{"compound": "Al3In3AuCuCo2", "space_group": "Pm", "method": "PBE", "average distance from Au to its 9 nearest neighbors [angstrom]": 2.770, "average distance from Cu to its 9 nearest neighbors [angstrom]": 2.674}